{"compound": "Ga3MgPt3", "space_group": "R-3", "system": "(0001) face, slab thickness = 11.5 Å", "method": "HSE06", "remark": "doubtful", "density of states within about 0.2 eV of the Fermi level [states/eV per atom]": 0.276}
{"compound": "OsP4Ru", "space_group": "P2/m", "method": "BLYP", "electron effective mass [electron masses]": 0.83}
{"compound": "Cl6K2SnSr", "space_group": "R3", "system": "neutral strontium-on-potassium antisite defect (site 1 of 2), 30 atoms/cell", "method": "r2SCAN", "net spin moment of the cell [μB]": 1, "largest spin moment on one atom [μB]": 0.373}
{"compound": "Al5As5In2Sb2", "space_group": "Cm", "system": "neutral antimony vacancy (site 2 of 2), 42 atoms/cell", "method": "r2SCAN", "mean outward shift of the defect site's first shell of neighbours [Å]": -0.326, "largest shift of a host atom [Å]": 0.440}